Within r²SCAN+rVV10, ordered Ba$_{0.5}$Ca$_{0.5}$I$_2$ (space group P2/c) is found to have a shear modulus of 9 GPa and a Young's modulus of 23 GPa.